| compound | theory | remark | barrier for exchange with a surface atom [eV] |
|---|---|---|---|
| single Ru adatom on Ta(110) with 0.25 ML Bi substituted into the top layer | r²SCAN+rVV10 | not checked against measurements; the adatom is metastable, as it's lower once it enters or rearranges the surface; it may sink or react before it hops; a lower route may have been missed; probably depends on the cell's size; the added element's arrangement is assumed | 0.484 |
| single Ru adatom on Cu(111) with 0.25 ML Ti substituted into the top layer | DFT (PBEsol) | not checked against measurements; the added element's arrangement is assumed | 0.539 |
| single Nb adatom on the Zr(0001) surface | RPBE | the same calculation in r2SCAN+rVV10 missed its lab check on barriers; probably depends on the cell's size; the program warned about an electronic state; the slab's magnetism may be an artefact | 0.754 |
| isolated Ru_ad on Ti(0001) (biaxial tension, ε = 3%) | r²SCAN+rVV10 | not checked against measurements | 0.856 |